compound, system, method, remark, "barrier to permeation (highest point of the easiest path through the glass, relative to the free gas) [eV]", "barrier to diffusion (highest point of the easiest path through the glass, relative to the lowest site) [eV]"
"SiO2 (amorphous, low density)", "one He atom, at one supercell's bottleneck, ringed by 9 Si and 9 O atoms and centred 2.69 Å from the nearest atom of the empty host, with a closest He–O contact of 2.71 Å", r²SCAN on r²SCAN+rVV10 geometries, not checked against measurements; the glass is a bond-switching model, 0.03, 0.03